Computed values

[GGA-PBE] TiSiC2 (space group No. 8), point defect As(C) (site 8 of 8), sublattice concentration 1/24: calculated maximum gap around the Fermi energy = 0.482 eV, calculated energy separation between the highest filled and lowest empty states = 0.000 eV